{"compound": "ordered Ba0.8Sr0.2", "space_group": "No. 87", "system": "(100) surface plane, 5.4 Å thick layer", "method": "DFT (PBEsol)", "average nearest-neighbor distance ⟨dNN⟩ [Å]": 4.271, "slab thickness between the outermost nuclei [Å]": 3.446, "closest atom–atom distance [Å]": 4.259}
{"compound": "AgAl3", "space_group": "No. 65", "system": "neutral Ag antisite on the Al site (AgAl) (next to 4 Ag and 8 Al), 32-atom simulation cell", "method": "DFT (PBE)", "near-Fermi-level density of states (DOS, window half-width ≈ 0.4 eV) [states/eV per atom]": 0.353}
{"compound": "bcc Sr", "method": "r2SCAN+rVV10", "near-Fermi-level density of states (DOS, window half-width ≈ 0.2 eV) [states/eV per atom]": 1.621, "average electron speed at the Fermi level [10⁵ m/s]": 2.971}
{"compound": "GaAlO3", "space_group": "R-3", "method": "DFT (PBEsol)", "a-axis length [Å]": 4.886, "unit-cell edge length c [Å]": 13.26}